Al4AsGaSb4 [R3m, No. 160], biaxial ε∥ = +1.5%, (0001) plane by r2SCAN => minimum optical phonon frequency ω_min at the Γ point (imaginary modes negative) 39.94 cm-1
LiRhF4 [Cmmm] by LDA => minimum optical phonon frequency ω_min at the Γ point (imaginary modes negative) 11.23 cm-1